First-principles data

triclinic Pb8 S4 Se3 Te1 (P1̄), neutral Se vacancy defect (Vac_Se) (site 2 of 2), 32-atom supercell, referenced to the pure elements by LDA (remark: doubtful: it includes the strain energy of another functional's geometry) => defect formation enthalpy ΔH_f 2.6 eV
Al2BP2As (I-4m2), Ge substituting for B, 1 in 5 by HSEsol (remark: doubtful) => net spin magnetic moment per cell 0.023 μB, maximum site-projected spin moment 0.001 μB
monoclinic strontium silver vanadium telluride SrAgVTe₃ (P2₁/m), neutral vanadium-on-Te antisite defect (next to 1 Ag and 2 V), 24-atom supercell, referenced to the pure elements by MACE-MPA-0 (machine-learned potential) => defect formation enthalpy ΔH_f 4.3 eV
hexagonal potassium lithium sulfide KLiS(112̄0) (P6₃/mmc), 8.3 Å thin film by LDA => ionization potential 4.4 eV
tetragonal rubidium strontium tin telluride Rb₂SrSnTe₄ (I4̄2m) by GGA-PBEsol => CBM effective mass 0.36 m_e
cubic titanium indium oxide Ti₆In₂O (Fm3̄m) by GGA-PBEsol => polycrystalline shear modulus in the Voigt-Reuss-Hill approximation 48.38 GPa, Hill-averaged Young's modulus 130.0 GPa, C11 161.8 GPa, C12 126.8 GPa, C44 92.79 GPa, Poisson's ratio (Voigt–Reuss–Hill average) 0.344
monoclinic francium sodium bromide Fr₂Na₃Br₅(010) (C2/m), 9.3 Å thin film by r²SCAN => surface energy 0.2 J m-2
hexagonal uranium osmium boride UOs₃B₂ (P6/mmm), neutral U-on-Os antisite defect (U_Os), 36-atom supercell by r²SCAN => N(E) within ~0.4 eV of E_F 0.591 states/eV per atom, DOS spin polarization near E_F 37.29 %, net spin magnetic moment per cell 7.764 μB, maximum site-projected spin moment 1.639 μB